Calculations on CoCl2 [I-42d] with r2SCAN+rVV10 yield a maximum altermagnetic spin splitting of 0.06 eV and an E(lowest non-altermagnetic order) − E(lowest altermagnetic order) of 6.8 meV per magnetic atom.

With r2SCAN+rVV10, we obtain for AgHgMnI5 [P21] a maximum altermagnetic spin splitting of 0.16 eV, an average altermagnetic (AM) splitting of opposite-spin bands of 0.018 eV and an E(lowest non-altermagnetic order) − E(lowest altermagnetic order) of 0.5 meV per magnetic atom.

With r2SCAN+U, we obtain for Mn2OF2 [I-42d] a maximum altermagnetic spin splitting of 0.24 eV, an average altermagnetic (AM) splitting of opposite-spin bands of 0.043 eV and an E(lowest non-altermagnetic order) − E(lowest altermagnetic order) of 9.9 meV per magnetic atom.

With DFT (r2SCAN), we obtain for SrFeO2F [Imma] a maximum altermagnetic spin splitting of 0.05 eV, an average altermagnetic (AM) splitting of opposite-spin bands of 0.015 eV and an E(lowest non-altermagnetic order) − E(lowest altermagnetic order) of 38.9 meV per magnetic atom.

With r2SCAN+U+rVV10, we obtain for TlMnCl3 [Pnma] a maximum altermagnetic spin splitting of 0.13 eV, an average altermagnetic (AM) splitting of opposite-spin bands of 0.009 eV and an E(lowest non-altermagnetic order) − E(lowest altermagnetic order) of 0.0 meV per magnetic atom.

With DFT (r2SCAN), we obtain for LiNiCoF6 [P42nm] a maximum altermagnetic spin splitting of 0.22 eV, an average altermagnetic (AM) splitting of opposite-spin bands of 0.031 eV and an E(lowest non-altermagnetic order) − E(lowest altermagnetic order) of 6.0 meV per magnetic atom.

Calculations on chalcopyrite MnGeP2 with DFT (r2SCAN) yield a maximum altermagnetic spin splitting of 0.33 eV, an average altermagnetic (AM) splitting of opposite-spin bands of 0.044 eV and an E(lowest non-altermagnetic order) − E(lowest altermagnetic order) of 78.1 meV per magnetic atom.

With r2SCAN+rVV10, we obtain for KMnO2 [I-42d] a maximum altermagnetic spin splitting of 0.05 eV and an E(lowest non-altermagnetic order) − E(lowest altermagnetic order) of 30.6 meV per magnetic atom.

Calculations on KMn2PS [I4mm] with r2SCAN+rVV10 yield a maximum altermagnetic spin splitting of 0.85 eV, an average altermagnetic (AM) splitting of opposite-spin bands of 0.403 eV and an E(lowest non-altermagnetic order) − E(lowest altermagnetic order) of 4.8 meV per magnetic atom.

Calculations on Mn2SeS [Pmmn] with r2SCAN+rVV10 yield a maximum altermagnetic spin splitting of 0.54 eV, an average altermagnetic (AM) splitting of opposite-spin bands of 0.142 eV and an E(lowest non-altermagnetic order) − E(lowest altermagnetic order) of 22.8 meV per magnetic atom.

Calculations on Ni2MnF6 [P42/mnm] with r2SCAN+U yield a maximum altermagnetic spin splitting of 0.15 eV, an average altermagnetic (AM) splitting of opposite-spin bands of 0.055 eV and an E(lowest non-altermagnetic order) − E(lowest altermagnetic order) of 7.1 meV per magnetic atom.

With r2SCAN+U, we obtain for LiFe(SeO3)2 [I-42d] a maximum altermagnetic spin splitting of 0.11 eV, an average altermagnetic (AM) splitting of opposite-spin bands of 0.014 eV and an E(lowest non-altermagnetic order) − E(lowest altermagnetic order) of 3.1 meV per magnetic atom.

Calculations on CsCrBr2Cl [Cc] with r2SCAN+rVV10 yield a maximum altermagnetic spin splitting of 0.28 eV, an average altermagnetic (AM) splitting of opposite-spin bands of 0.071 eV and an E(lowest non-altermagnetic order) − E(lowest altermagnetic order) of 13.5 meV per magnetic atom.

Calculations on Fe2(NH2)F5 [C2] with r2SCAN+U yield a maximum altermagnetic spin splitting of 0.26 eV, an average altermagnetic (AM) splitting of opposite-spin bands of 0.077 eV and an E(lowest non-altermagnetic order) − E(lowest altermagnetic order) of 49.3 meV per magnetic atom.

With r2SCAN+U, we obtain for Co2V2O7 [Fdd2] a maximum altermagnetic spin splitting of 0.29 eV, an average altermagnetic (AM) splitting of opposite-spin bands of 0.042 eV and an E(lowest non-altermagnetic order) − E(lowest altermagnetic order) of 0.4 meV per magnetic atom.

Calculations on NaCoMoO4(OH) [Cc] with r2SCAN+U yield a maximum altermagnetic spin splitting of 0.31 eV, an average altermagnetic (AM) splitting of opposite-spin bands of 0.039 eV and an E(lowest non-altermagnetic order) − E(lowest altermagnetic order) of 0.0 meV per magnetic atom.